Calculated properties

r²SCAN-L run on intermetallic W₃Mo₃RuIr (R3, No. 146) finished: mean density of states in a window of roughly ±0.4 eV centred on E_F = 1.024 states/eV per atom
PBEsol run on Co2Ni3Al2 (C2/m) finished: mean density of states in a window of roughly ±0.4 eV centred on E_F = 0.893 states/eV per atom, spin polarization near E_F = -35.48 %, max. atomic spin moment m_s = 1.320 Bohr magnetons
BEEF-vdW run on Sc₆Al₂O (scandium aluminum oxide) (Fm-3m, No. 225) finished: mean density of states in a window of roughly ±0.4 eV centred on E_F = 0.990 states/eV per atom
LDA run on intermetallic Ca₆Pt₅Au (Immm, No. 71) finished: mean density of states in a window of roughly ±0.4 eV centred on E_F = 0.235 states/eV per atom